cation-codoped polar orthorhombic HfO2 containing Mg (3.12% of cation sites) and Nb (6.25% of cation sites), zero stress, single Hf29Nb2MgO64 SQS, homogeneous polarization switching via Pbcm, O ions crossing the cation planes / r2SCAN (remark: the same calculation in r2SCAN+rVV10 missed its lab check; real films switch at far lower fields) / intrinsic coercive field from the maximum slope of the switching path, forward: 17.6 MV/cm / ideal coercive field from the steepest point of the switching energy profile, backward: 18.0 MV/cm
polar orthorhombic (Pca21) Hf0.5Zr0.5O2 with Gd on 12.5% of the cation sites and F on 6.25% of the anion sites, stress-free, one quasi-random Hf14Zr14Gd4O60F4 cell, uniform polarization reversal with the polar and spacer layers swapping roles / LDA (remark: the same calculation in r2SCAN+rVV10 missed its lab check; real films switch at far lower fields) / intrinsic coercive field from the maximum slope of the switching path, forward: 13.0 MV/cm / ideal coercive field from the steepest point of the switching energy profile, backward: 6.7 MV/cm
polar orthorhombic (Pca21) HfO2 with Al on 6.25% of the cation sites and Nb on 6.25% of the cation sites, (001) film at -2% biaxial strain, one quasi-random Hf28Al2Nb2O64 cell, uniform polarization reversal with the polar and spacer layers swapping roles / r2SCAN (remark: the same calculation in r2SCAN+rVV10 missed its lab check; real films switch at far lower fields) / intrinsic coercive field from the maximum slope of the switching path, forward: 17.0 MV/cm / ideal coercive field from the steepest point of the switching energy profile, backward: 14.9 MV/cm
vacancy-compensated 12.5 cation% La-doped HfO2 in the polar Pca21 structure (3.12% of O sites vacant, layer-by-layer dopant filling of adjoining cation planes stacked along a), zero stress, Hf28La4O62 supercell, homogeneous switching with the polar and spacer layers exchanging roles / PBEsol (remark: the same calculation in r2SCAN+rVV10 missed its lab check; real films switch at far lower fields) / intrinsic coercive field from the maximum slope of the switching path, forward: 10.0 MV/cm / ideal coercive field from the steepest point of the switching energy profile, backward: 7.1 MV/cm
polar Pca2₁ phase of Hf0.5Zr0.5O2 with 6.25 cat.% Y and H on 3.12% of anion sites, zero stress, single Hf15Zr15Y2O62H2 SQS, homogeneous polarization switching via Pbcm, O ions crossing the cation planes / LDA (remark: the same calculation in r2SCAN+rVV10 missed its lab check; real films switch at far lower fields) / intrinsic coercive field from the maximum slope of the switching path, forward: 15.6 MV/cm / ideal coercive field from the steepest point of the switching energy profile, backward: 15.5 MV/cm
(Zn, Si)-codoped w-AlN with Zn on 16.7% and Si on 16.7% of cation sites, ε = +3% (biaxial), (0001) film, Al32Zn8Si8N48 SQS supercell, collective wurtzite-to-wurtzite inversion via the layered-hexagonal geometry / r2SCAN (remark: the same calculation in r2SCAN+rVV10 missed its lab check; real films switch at far lower fields) / intrinsic coercive field from the maximum slope of the switching path, forward: 32.0 MV/cm / ideal coercive field from the steepest point of the switching energy profile, backward: 32.1 MV/cm
wurtzite AlN with Y on 8.33% of the cation sites, (0001) film at +2% biaxial strain, one quasi-random Al44Y4N48 cell, uniform polarization reversal through the layered hexagonal structure / r2SCAN (remark: the same calculation in r2SCAN+rVV10 missed its lab check; real films switch at far lower fields) / intrinsic coercive field from the maximum slope of the switching path, forward: 27.7 MV/cm / ideal coercive field from the steepest point of the switching energy profile, backward: 27.6 MV/cm
w-AlN:Y with Y at 33.3% of cation sites, ε = -2% (biaxial), (0001) film, Al32Y16N48 SQS supercell, collective wurtzite-to-wurtzite inversion via the layered-hexagonal geometry / r2SCAN+rVV10 (remark: this method missed its lab check; real films switch at far lower fields) / intrinsic coercive field from the maximum slope of the switching path, forward: 39.5 MV/cm / ideal coercive field from the steepest point of the switching energy profile, backward: 39.3 MV/cm